Calculated properties

Pd12Au3Sb (P4/mmm), neutral Pd vacancy (site 4 of 5), 32-atom cell | PBEsol | average DOS within approximately ±0.4 eV of the Fermi level 1.075 states/eV per atom